Calculated properties

amorphous GaZnO_x (Ga/Zn = 5/1), Ga atom (bonded to 4 O; to 5 O without the defect; 2.13 Å from the defect) at an O vacancy with one H 2.4 Å away (charge -1; as H on metal; the missing O was bonded to 2 Ga and 1 Zn; the metals nearest to the vacant site are Ga at 1.5 Å, Zn at 1.7 Å, Ga at 2.1 Å, Ga at 2.6 Å and Ga at 2.9 Å) / r2SCAN (remark: not checked against measurements; a learned potential made the glass; metals trap two of the electrons; without the cell's charged background, about 0.2 eV higher per unit of positive charge; with the core hole its sign may differ) / initial-state Ga 1s binding-energy shift (relative to its element's mean in the defect-free film) 0.44 eV / initial-state Ga 1s binding-energy shift (relative to the same atom without the defect) 0.45 eV
amorphous In-Ga-Zn oxide (In:Ga:Zn = 2:3:1), Ga atom (bonded to 5 O; 3.98 Å from the defect) at an O vacancy (charge +2; the missing O was bonded to 1 In, 1 Ga and 1 Zn; nearest metals Zn at 2.3 Å, In at 2.4 Å, Ga at 2.6 Å, In at 3.0 Å and In at 3.2 Å) / r2SCAN (remark: not checked against measurements; a learned potential made the glass; includes a lasting rearrangement of the glass; without the cell's charged background, about 0.2 eV higher per unit of positive charge; with the core hole its sign may differ) / initial-state Ga 1s binding-energy shift (relative to its element's mean in the defect-free film) 0.60 eV / initial-state Ga 1s binding-energy shift (relative to the same atom without the defect) 0.20 eV
amorphous Ga-Zn oxide (Ga:Zn = 2:1), Ga atom (bonded to 5 O; 3.49 Å from the defect) at an O vacancy holding one H (charge -1; as H on metal; the missing O was bonded to 3 Ga; nearest metals Ga at 1.2 Å, Ga at 1.8 Å, Ga at 2.8 Å, Ga at 2.9 Å and Zn at 3.5 Å) / r2SCAN (remark: not checked against measurements; a learned potential made the glass; metals trap two of the electrons; without the cell's charged background, about 0.2 eV higher per unit of positive charge; with the core hole its sign may differ) / initial-state Ga 1s binding-energy shift (relative to its element's mean in the defect-free film) -0.35 eV / initial-state Ga 1s binding-energy shift (relative to the same atom without the defect) 0.01 eV
amorphous In-Ga-Zn oxide (In:Ga:Zn = 3:1:2), Ga atom (bonded to 4 O; 3.85 Å from the defect) at an O vacancy (charge +2; the missing O was bonded to 3 In; nearest metals In at 2.5 Å, In at 2.6 Å, In at 3.0 Å, Zn at 3.2 Å and Zn at 3.4 Å) / r2SCAN (remark: not checked against measurements; a learned potential made the glass; without the cell's charged background, about 0.2 eV higher per unit of positive charge; with the core hole its sign may differ) / initial-state Ga 1s binding-energy shift (relative to its element's mean in the defect-free film) 0.38 eV / initial-state Ga 1s binding-energy shift (relative to the same atom without the defect) -0.03 eV
amorphous In-Ga oxide (In:Ga = 1:2), Ga atom (bonded to 6 O; to 5 O without the defect; 2.49 Å from the defect) at interstitial H (charge -1; as a hydroxyl; nearest metals Ga at 2.5 Å, Ga at 2.5 Å, Ga at 2.5 Å, Ga at 2.6 Å and In at 2.8 Å) / r2SCAN (remark: not checked against measurements; a learned potential made the glass; metals trap two of the electrons, and in HSE06 such forms are almost never as stable as charge +1; includes a lasting rearrangement of the glass; without the cell's charged background, about 0.2 eV higher per unit of positive charge; with the core hole its sign may differ) / initial-state Ga 1s binding-energy shift (relative to its element's mean in the defect-free film) -0.49 eV / initial-state Ga 1s binding-energy shift (relative to the same atom without the defect) -0.14 eV
In-Ga-Zn oxide (amorphous, 1:4:1 metal atomic ratio), Ga atom (bonded to 5 O; to 6 O without the defect; 3.14 Å from the defect) at interstitial H (charge +1; as a hydroxyl; nearest metals Ga at 2.3 Å, Ga at 2.4 Å, Ga at 2.7 Å, Ga at 3.0 Å and Ga at 3.0 Å) / r2SCAN (remark: not checked against measurements; a learned potential made the glass; without the cell's charged background, about 0.2 eV higher per unit of positive charge; with the core hole its sign may differ) / initial-state Ga 1s binding-energy shift (relative to its element's mean in the defect-free film) 0.03 eV / initial-state Ga 1s binding-energy shift (relative to the same atom without the defect) 0.05 eV
In-Ga-Zn oxide (amorphous, 3:1:1 metal atomic ratio), Ga atom (bonded to 4 O; 3.80 Å from the defect) at an O vacancy holding two H (charge 0; as two H on metals; the missing O was bonded to 4 In; nearest metals In at 2.1 Å, In at 2.2 Å, In at 2.4 Å, In at 2.6 Å and In at 3.8 Å) / r2SCAN (remark: not checked against measurements; a learned potential made the glass; the structure isn't a minimum in HSE06; with the core hole its sign may differ) / initial-state Ga 1s binding-energy shift (relative to its element's mean in the defect-free film) 0.42 eV / initial-state Ga 1s binding-energy shift (relative to the same atom without the defect) 0.06 eV
amorphous In-Ga oxide (In:Ga = 1:5), Ga atom (bonded to 4 O; 3.41 Å from the defect) at an O vacancy with two H 3.9 and 4.1 Å away (charge 0; as two H on metals; the missing O was bonded to 3 Ga; the metals nearest to the vacant site are Ga at 2.1 Å, Ga at 2.1 Å, Ga at 2.8 Å, Ga at 2.9 Å and Ga at 2.9 Å) / r2SCAN (remark: not checked against measurements; a learned potential made the glass; includes a lasting rearrangement of the glass; with the core hole its sign may differ) / initial-state Ga 1s binding-energy shift (relative to its element's mean in the defect-free film) 0.56 eV / initial-state Ga 1s binding-energy shift (relative to the same atom without the defect) 0.32 eV
In-Ga-Zn oxide (amorphous, 3:2:1 metal atomic ratio), Ga atom (bonded to 4 O; 3.98 Å from the defect) at an O vacancy holding one H (charge +1; as H on metal; the missing O was bonded to 1 In, 2 Ga and 1 Zn; nearest metals Ga at 1.9 Å, In at 2.4 Å, Zn at 2.5 Å, Ga at 2.6 Å and Ga at 3.5 Å) / r2SCAN (remark: not checked against measurements; a learned potential made the glass; without the cell's charged background, about 0.2 eV higher per unit of positive charge; with the core hole its sign may differ) / initial-state Ga 1s binding-energy shift (relative to its element's mean in the defect-free film) -0.01 eV / initial-state Ga 1s binding-energy shift (relative to the same atom without the defect) 0.01 eV
non-crystalline Ga2O3, Ga atom (bonded to 4 O; 3.37 Å from the defect) at interstitial H (charge +1; as a hydroxyl; nearest metals Ga at 2.4 Å, Ga at 2.4 Å, Ga at 2.6 Å, Ga at 2.7 Å and Ga at 3.4 Å) / r2SCAN (remark: not checked against measurements; a learned potential made the glass; without the cell's charged background, about 0.2 eV higher per unit of positive charge; with the core hole its sign may differ) / initial-state Ga 1s binding-energy shift (relative to its element's mean in the defect-free film) 0.64 eV / initial-state Ga 1s binding-energy shift (relative to the same atom without the defect) 0.15 eV
amorphous InGaO_x (In/Ga = 1/1), Ga atom (bonded to 4 O; 2.80 Å from the defect) at an O vacancy (charge +2; the missing O was bonded to 1 In and 2 Ga; nearest metals In at 2.2 Å, Ga at 2.4 Å, Ga at 2.8 Å, In at 2.9 Å and In at 3.4 Å) / r2SCAN (remark: not checked against measurements; a learned potential made the glass; includes a lasting rearrangement of the glass; without the cell's charged background, about 0.2 eV higher per unit of positive charge; with the core hole its sign may differ) / initial-state Ga 1s binding-energy shift (relative to its element's mean in the defect-free film) -0.16 eV / initial-state Ga 1s binding-energy shift (relative to the same atom without the defect) -0.01 eV
In-Ga-Zn oxide (amorphous, 1:2:1 metal atomic ratio), Ga atom (bonded to 4 O; 3.22 Å from the defect) at interstitial H (charge -1; as H on metal; nearest metals Ga at 1.6 Å, Zn at 2.1 Å, In at 2.8 Å, Zn at 3.0 Å and Zn at 3.2 Å) / r2SCAN (remark: not checked against measurements; a learned potential made the glass; usually not the lowest form at this charge; without the cell's charged background, about 0.2 eV higher per unit of positive charge; with the core hole its sign may differ) / initial-state Ga 1s binding-energy shift (relative to its element's mean in the defect-free film) 0.12 eV / initial-state Ga 1s binding-energy shift (relative to the same atom without the defect) -0.19 eV
amorphous In-Ga-Zn oxide (In:Ga:Zn = 2:1:2), Ga atom (with a share of the trapped electrons; neighbours O at 1.86, 1.95 and 1.98 Å; nearest metal In at 2.62 Å; 1.84 Å from the defect) at an O vacancy holding one H (charge -1; as H on metal; the missing O was bonded to 3 In and 1 Ga; nearest metals Ga at 1.8 Å, In at 2.2 Å, In at 2.4 Å, In at 2.5 Å and Ga at 3.4 Å) / r2SCAN (remark: not checked against measurements; a learned potential made the glass; it may ionize in a larger cell; metals trap two of the electrons, and in HSE06 such forms are almost never as stable as charge +1; without the cell's charged background, about 0.2 eV higher per unit of positive charge; with the core hole its sign may differ) / initial-state Ga 1s binding-energy shift (relative to its element's mean in the defect-free film) 0.34 eV / initial-state Ga 1s binding-energy shift (relative to the same atom without the defect) 0.22 eV
In-Ga-Zn oxide (amorphous, 1:3:6 metal atomic ratio), Ga atom (bonded to 5 O; 3.74 Å from the defect) at an O vacancy holding one H (charge +1; as H on metal; the missing O was bonded to 2 Ga and 1 Zn; nearest metals Ga at 1.8 Å, Ga at 1.8 Å, Zn at 2.6 Å, Zn at 3.2 Å and Ga at 3.4 Å) / r2SCAN (remark: not checked against measurements; a learned potential made the glass; without the cell's charged background, about 0.2 eV higher per unit of positive charge; with the core hole its sign may differ) / initial-state Ga 1s binding-energy shift (relative to its element's mean in the defect-free film) -0.09 eV / initial-state Ga 1s binding-energy shift (relative to the same atom without the defect) -0.01 eV
amorphous GaZnO_x (Ga/Zn = 1/1), Ga atom (bonded to 4 O; 3.78 Å from the defect) at interstitial H (charge -1; as a hydroxyl; nearest metals Zn at 2.4 Å, Ga at 2.4 Å, Zn at 2.4 Å, Zn at 2.6 Å and Ga at 3.2 Å) / r2SCAN (remark: not checked against measurements; a learned potential made the glass; metals trap two of the electrons; includes a lasting rearrangement of the glass; without the cell's charged background, about 0.2 eV higher per unit of positive charge; with the core hole its sign may differ) / initial-state Ga 1s binding-energy shift (relative to its element's mean in the defect-free film) -0.07 eV / initial-state Ga 1s binding-energy shift (relative to the same atom without the defect) -0.03 eV
amorphous InGaO_x (In/Ga = 3/1), Ga atom (bonded to 6 O; 3.85 Å from the defect) at interstitial H (charge -1; as H on metal; nearest metals In at 1.8 Å, In at 2.1 Å, In at 2.3 Å, In at 2.8 Å and In at 3.5 Å) / r2SCAN (remark: not checked against measurements; a learned potential made the glass; usually not the lowest form at this charge; without the cell's charged background, about 0.2 eV higher per unit of positive charge; with the core hole its sign may differ) / initial-state Ga 1s binding-energy shift (relative to its element's mean in the defect-free film) -0.08 eV / initial-state Ga 1s binding-energy shift (relative to the same atom without the defect) 0.01 eV
In-Ga-Zn oxide (amorphous, 5:1:3 metal atomic ratio), Ga atom (bonded to 4 O; 3.53 Å from the defect) at interstitial H (charge +1; as a hydroxyl; nearest metals Zn at 2.6 Å, In at 2.6 Å, In at 2.7 Å, In at 2.7 Å and In at 2.8 Å) / r2SCAN (remark: not checked against measurements; a learned potential made the glass; without the cell's charged background, about 0.2 eV higher per unit of positive charge; with the core hole its sign may differ) / initial-state Ga 1s binding-energy shift (relative to its element's mean in the defect-free film) -0.33 eV / initial-state Ga 1s binding-energy shift (relative to the same atom without the defect) 0.10 eV
In-Ga-Zn oxide (amorphous, 1:1:2 metal atomic ratio), Ga atom (bonded to 4 O; 3.65 Å from the defect) at an O vacancy with one H 3.1 Å away (charge -1; as H on metal; the missing O was bonded to 2 Ga and 1 Zn; the metals nearest to the vacant site are In at 1.8 Å, Zn at 2.1 Å, Ga at 2.7 Å, In at 3.0 Å and Ga at 3.1 Å) / r2SCAN (remark: not checked against measurements; a learned potential made the glass; it may ionize in a larger cell; metals trap two of the electrons, and in HSE06 such forms are almost never as stable as charge +1; without the cell's charged background, about 0.2 eV higher per unit of positive charge; with the core hole its sign may differ) / initial-state Ga 1s binding-energy shift (relative to its element's mean in the defect-free film) 0.77 eV / initial-state Ga 1s binding-energy shift (relative to the same atom without the defect) -0.03 eV
amorphous GaZnO_x (Ga/Zn = 1/2), Ga atom (bonded to 4 O; 3.88 Å from the defect) at interstitial H (charge -1; as a hydroxyl; nearest metals Ga at 2.4 Å, Zn at 2.4 Å, Zn at 2.5 Å, Zn at 2.6 Å and Zn at 2.7 Å) / r2SCAN (remark: not checked against measurements; a learned potential made the glass; metals trap two of the electrons, and in HSE06 such forms are almost never as stable as charge +1; without the cell's charged background, about 0.2 eV higher per unit of positive charge; with the core hole its sign may differ) / initial-state Ga 1s binding-energy shift (relative to its element's mean in the defect-free film) 0.09 eV / initial-state Ga 1s binding-energy shift (relative to the same atom without the defect) 0.29 eV
In-Ga-Zn oxide (amorphous, 2:1:3 metal atomic ratio), Ga atom (bonded to 4 O; 3.26 Å from the defect) at an O vacancy holding one H (charge +1; as H on metal; the missing O was bonded to 1 Ga and 2 Zn; nearest metals Ga at 1.8 Å, Zn at 1.9 Å, Zn at 2.1 Å, Zn at 2.9 Å and Ga at 3.3 Å) / r2SCAN (remark: not checked against measurements; a learned potential made the glass; without the cell's charged background, about 0.2 eV higher per unit of positive charge; with the core hole its sign may differ) / initial-state Ga 1s binding-energy shift (relative to its element's mean in the defect-free film) 0.02 eV / initial-state Ga 1s binding-energy shift (relative to the same atom without the defect) 0.18 eV
In-Ga-Zn oxide (amorphous, 4:1:1 metal atomic ratio), Ga atom (bonded to 4 O; 3.92 Å from the defect) at an O vacancy holding one H (charge +1; as H on metal; the missing O was bonded to 3 In and 1 Zn; nearest metals In at 2.2 Å, In at 2.3 Å, Zn at 2.5 Å, In at 2.6 Å and Ga at 3.3 Å) / r2SCAN (remark: not checked against measurements; a learned potential made the glass; without the cell's charged background, about 0.2 eV higher per unit of positive charge; with the core hole its sign may differ) / initial-state Ga 1s binding-energy shift (relative to its element's mean in the defect-free film) -0.04 eV / initial-state Ga 1s binding-energy shift (relative to the same atom without the defect) 0.06 eV
amorphous InGaO_x (In/Ga = 2/1), Ga atom (bonded to 5 O; 3.97 Å from the defect) at interstitial H (charge +1; as a hydroxyl; nearest metals In at 2.3 Å, In at 2.5 Å, In at 2.8 Å, In at 2.8 Å and In at 2.8 Å) / r2SCAN (remark: not checked against measurements; a learned potential made the glass; without the cell's charged background, about 0.2 eV higher per unit of positive charge; with the core hole its sign may differ) / initial-state Ga 1s binding-energy shift (relative to its element's mean in the defect-free film) 0.23 eV / initial-state Ga 1s binding-energy shift (relative to the same atom without the defect) -0.02 eV
amorphous InGaZnO4 (cooled at 270 K/ps), Ga atom (bonded to 4 O; 3.14 Å from the defect) at an O vacancy with one H 2.3 Å away (charge -1; as H on metal; the missing O was bonded to 2 In and 2 Zn; the metals nearest to the vacant site are Zn at 1.6 Å, In at 1.8 Å, Zn at 1.9 Å, In at 2.3 Å and Ga at 3.4 Å) / r2SCAN (remark: not checked against measurements; a learned potential made the glass; it may ionize in a larger cell; metals trap two of the electrons, and in HSE06 such forms are almost never as stable as charge +1; without the cell's charged background, about 0.2 eV higher per unit of positive charge; with the core hole its sign may differ) / initial-state Ga 1s binding-energy shift (relative to its element's mean in the defect-free film) 0.11 eV / initial-state Ga 1s binding-energy shift (relative to the same atom without the defect) -0.16 eV